Calculated properties

## orthorhombic Fe2OsAs6 in #58
r2SCAN results
computed band-gap energy: 0.4 eV

## trigonal KAlTiO4 in #159
HSE06 results
computed band-gap energy: 6.0 eV

## trigonal LaMgAgP2 in #156
HSE06 results
computed band-gap energy: 1.2 eV

## tetragonal Si5O8Br4 in #82
HSE06 results
computed band-gap energy: 6.5 eV

## orthorhombic VCrB in #63
PBE results
computed band-gap energy: 0.0 eV

## cubic CaCu3O4 in #223
PBE results
computed band-gap energy: 0.0 eV

## LiEuGaF6 in P312
r²SCAN+rVV10 results
computed band-gap energy: 0.1 eV

## orthorhombic Cs3Lu5Sb6 in #22
HSE06 results
computed band-gap energy: 1.0 eV